DFT results

## Rh_3 cluster on the clean m-ZrO2(-111) surface, most stable three-dimensional or standing geometry
r2SCAN+rVV10 results
shortest Rh-Rh bond length in the cluster: 2.40 Å
nearest-neighbor distance to a surface O atom: 2.07 Å
cluster charge by Bader (QTAIM) partitioning: 0.06 e
total Hirshfeld spin moment of the cluster: 2.9 μ_B
E_adh (vs. isolated cluster at its as-adsorbed geometry, positive if bound): 4.62 eV